Calculated properties

- In2GaSe3 (C2/m): vdW-DF2 (remark: doubtful: the gap is so narrow that the bands may be inverted) effective mass of electrons 0.10 m0